Formula; System; Theory; Remark; Al 2p3/2 core ionization energy (relative to the vacuum level of the surface with no adsorbate, calibrated using one experimental peak) [eV]
(0001)-oriented AlN with three-quarters of a monolayer of fluorine atoms, referenced to the topmost aluminum layer; "surface Al atom (bonded to 3 N, and to C of the adsorbate; 1.8 Å below the adsorbate-free surface's top heavy atom) beside reacted InMe3 (split into C2H6In (on Al and F) and CH3 (on Al)), coverage 1.00 per nm²"; HSE06 ΔSCF on r2SCAN+rVV10 geometries; "its lab check passed, but had no case like this; the slab has an unscreened polarization field; the slab's own field lowers the top's lines by roughly 0.55 eV against the substrate's; its calibration, in a metal, may not carry over; other products may be lower"; 80.46